DFT results

When CsCuMn2S3 (Fmmm) is calculated with PBE, the largest atomic moment is 3.40 μB, the magnetisation is 0.00 T and the lead of parallel spins over the best other order is -579 meV per magnetic atom.